Calculated properties

tetragonal (P42/nmc) ZrO2 with La on 12.5% of the cation sites and compensating vacancies on 3.12% of the O sites, with the dopants clustered on neighbouring sites (fully relaxed Zr28La4O62 supercell) was studied in HSE06 on r²SCAN+rVV10 geometries (remark: not checked against measurements; the polar phase is strongly distorted; the tetragonal cell is distorted, and is tetragonal only on average), where its highest occupied energy level vs. that of the polar Pca2_1 polymorph, aligned on the anions equals 0.07 eV and its CBM relative to the polar Pca21 phase's CBM, anion-aligned equals 0.31 eV.

tetragonal (P42/nmc) ZrO2 with Gd on 6.25% of the cation sites and F on 3.12% of the anion sites (stress-free, one quasi-random Zr30Gd2O62F2 cell) was studied in HSE06 on r²SCAN+rVV10 geometries (remark: not checked against measurements; 4f levels left out), where its highest occupied energy level vs. that of the polar Pca2_1 polymorph, aligned on the anions equals -0.18 eV and its CBM relative to the polar Pca21 phase's CBM, anion-aligned equals 0.01 eV.

antipolar orthorhombic (Pbca) Hf0.5Zr0.5O2 with Sm on 12.5% of the cation sites and compensating vacancies on 3.12% of the O sites (stress-free, one quasi-random Hf14Zr14Sm4O62 cell) was studied in HSE06 on r²SCAN+rVV10 geometries (remark: not checked against measurements; the polar phase is strongly distorted; 4f levels left out), where its highest occupied energy level vs. that of the polar Pca2_1 polymorph, aligned on the anions equals -0.14 eV and its CBM relative to the polar Pca21 phase's CBM, anion-aligned equals -0.17 eV.

monoclinic (P21/c) Hf0.5Zr0.5O2 with Ti on 12.5% of the cation sites (stress-free, one quasi-random Hf14Zr14Ti4O64 cell) was studied in HSE06 on r²SCAN+rVV10 geometries (remark: not checked against measurements), where its highest occupied energy level vs. that of the polar Pca2_1 polymorph, aligned on the anions equals 0.03 eV and its CBM relative to the polar Pca21 phase's CBM, anion-aligned equals 0.03 eV.

Within HSE06 on r²SCAN+rVV10 geometries, La,W co-doped antipolar orthorhombic Pbca HfO2 with 6.25% La and 3.12% W on the cation sites (stress-free, Hf29La2WO64 SQS supercell, one configuration) (remark: not checked against measurements) is found to have a highest occupied energy level vs. that of the polar Pca2_1 polymorph, aligned on the anions of -0.03 eV and a CBM relative to the polar Pca21 phase's CBM, anion-aligned of -0.06 eV.

Within HSE06 on r²SCAN+rVV10 geometries, tetragonal (P42/nmc) Hf0.5Zr0.5O2 with Te on 3.12% of the cation sites (stress-free, one quasi-random Zr16Hf15TeO64 cell) (remark: not checked against measurements) is found to have a highest occupied energy level vs. that of the polar Pca2_1 polymorph, aligned on the anions of -0.07 eV and a CBM relative to the polar Pca21 phase's CBM, anion-aligned of 0.17 eV.

Within HSE06 on r²SCAN+rVV10 geometries, tetragonal (P42/nmc) ZrO2 with Y on 12.5% of the cation sites, Ce on 6.25% of the cation sites and compensating vacancies on 3.12% of the O sites (stress-free, one quasi-random Zr26Y4Ce2O62 cell) (remark: not checked against measurements; the polar phase is strongly distorted) is found to have a highest occupied energy level vs. that of the polar Pca2_1 polymorph, aligned on the anions of -0.15 eV and a CBM relative to the polar Pca21 phase's CBM, anion-aligned of 0.13 eV.

Within HSE06 on r²SCAN+rVV10 geometries, HfO2 in the tetragonal P42/nmc phase with 12.5% cerium substitution on the cation sublattice (stress-free, Hf28Ce4O64 SQS supercell, one configuration) (remark: not checked against measurements; the tetragonal cell is distorted, and is tetragonal only on average) is found to have a highest occupied energy level vs. that of the polar Pca2_1 polymorph, aligned on the anions of -0.03 eV and a CBM relative to the polar Pca21 phase's CBM, anion-aligned of -0.11 eV.

antipolar orthorhombic (Pbca) HfO2 with La on 6.25% of the cation sites and compensating vacancies on 1.56% of the O sites, with the dopants filling adjacent cation planes in turn, normal to the polar phase's c axis (fully relaxed Hf30La2O63 supercell) was studied in HSE06 on r²SCAN+rVV10 geometries (remark: not checked against measurements), where its highest occupied energy level vs. that of the polar Pca2_1 polymorph, aligned on the anions equals -0.06 eV and its CBM relative to the polar Pca21 phase's CBM, anion-aligned equals 0.07 eV.

antipolar orthorhombic (Pbca) HfO2 with Gd on 12.5% of the cation sites, Ge on 6.25% of the cation sites and compensating vacancies on 3.12% of the O sites (stress-free, one quasi-random Hf26Gd4Ge2O62 cell) was studied in HSE06 on r²SCAN+rVV10 geometries (remark: not checked against measurements; a more distorted form of the stress-free antipolar phase is lower; 4f levels left out), where its highest occupied energy level vs. that of the polar Pca2_1 polymorph, aligned on the anions equals 0.01 eV and its CBM relative to the polar Pca21 phase's CBM, anion-aligned equals 0.05 eV.

Within HSE06 on r²SCAN+rVV10 geometries, (Y, Ta)-codoped t-HfO2 (P42/nmc) with dopants on 3.12% and 3.12% of cation sites, respectively (stress-free, Hf30YTaO64 SQS supercell, one configuration) (remark: not checked against measurements) is found to have a highest occupied energy level vs. that of the polar Pca2_1 polymorph, aligned on the anions of -0.15 eV and a CBM relative to the polar Pca21 phase's CBM, anion-aligned of 0.13 eV.

the tetragonal P42/nmc phase of ZrO2 with Y (6.25% of cation sites) and Ga (6.25% of cation sites), charge-balanced by vacancies on 3.12% of the O sublattice (stress-free, Zr28Y2Ga2O62 SQS supercell, one configuration) was studied in HSE06 on r²SCAN+rVV10 geometries (remark: not checked against measurements), where its highest occupied energy level vs. that of the polar Pca2_1 polymorph, aligned on the anions equals -0.12 eV and its CBM relative to the polar Pca21 phase's CBM, anion-aligned equals 0.28 eV.

Within HSE06 on r²SCAN+rVV10 geometries, P21/c HfO2 co-doped with 12.5% Al and 6.25% Ce on the cation sublattice, charge-compensated by vacancies on 3.12% of O sites (stress-free, Hf26Al4Ce2O62 SQS supercell, one configuration) (remark: not checked against measurements) is found to have a highest occupied energy level vs. that of the polar Pca2_1 polymorph, aligned on the anions of -0.02 eV and a CBM relative to the polar Pca21 phase's CBM, anion-aligned of 0.21 eV.

antipolar orthorhombic Pbca HfO2 with a strontium cation fraction of 6.25% and a compensating oxygen-vacancy concentration of 3.12% of O sites (stress-free, Hf30Sr2O62 SQS supercell, one configuration) was studied in HSE06 on r²SCAN+rVV10 geometries (remark: not checked against measurements), where its highest occupied energy level vs. that of the polar Pca2_1 polymorph, aligned on the anions equals -0.05 eV and its CBM relative to the polar Pca21 phase's CBM, anion-aligned equals 0.55 eV.